First-principles data

Calculations on YSc2Al6 (space group P6/mmm) with r²SCAN yield an ε_2^inter(0.5 eV) of 22, an ε_2^inter(0.75 eV) of 26, an ε_2^inter(1 eV) of 27, an ε_2^inter(1.25 eV) of 26, an ε_2^inter(1.5 eV) of 25 and an ε_2^inter(2 eV) of 20.

With r²SCAN, we obtain for ErRe2 (space group P6_3/mmc) an ε_2^inter(3 eV) of 17 and an ε_2^inter(5 eV) of 10.

Calculations on TiNbRu (space group Cmcm) with r²SCAN yield an ε_2^inter(0.5 eV) of 33, an ε_2^inter(0.75 eV) of 36, an ε_2^inter(1 eV) of 32, an ε_2^inter(1.25 eV) of 36, an ε_2^inter(1.5 eV) of 36 and an ε_2^inter(2 eV) of 38.

With r²SCAN, we obtain for Mg2IrIn (space group P4/mmm) an ε_2^inter(0.5 eV) of 39, an ε_2^inter(0.75 eV) of 55, an ε_2^inter(1 eV) of 43, an ε_2^inter(1.25 eV) of 28, an ε_2^inter(1.5 eV) of 24 and an ε_2^inter(2 eV) of 19.